Calculated properties

Crystal  Symmetry  Theory  Result
CoIr6Ga5  Immm  r2SCAN meta-GGA  DOS at the Fermi level (SOC included) 0.15 per eV per atom
HfZr5Ru6  Immm  r2SCAN meta-GGA  DOS at the Fermi level (SOC included) 0.22 per eV per atom; cohesive energy including spin-orbit coupling 6.63 eV per atom
MgIrIn  Pmmm  r2SCAN meta-GGA  DOS at the Fermi level (SOC included) 0.32 per eV per atom
CoPt2  Cmcm  r2SCAN meta-GGA  DOS at the Fermi level (SOC included) 0.94 per eV per atom; cohesive energy including spin-orbit coupling 5.00 eV per atom
RbAmTe2  R-3m  r2SCAN+rVV10  DOS at the Fermi level (SOC included) 0.78 per eV per atom
CuAu6Al  Cmmm  r2SCAN meta-GGA  DOS at the Fermi level (SOC included) 0.27 per eV per atom
GdIrCu  Imma  r2SCAN meta-GGA  DOS at the Fermi level (SOC included) 0.47 per eV per atom
ScZn2Sn  P4/mmm  r2SCAN meta-GGA  DOS at the Fermi level (SOC included) 0.27 per eV per atom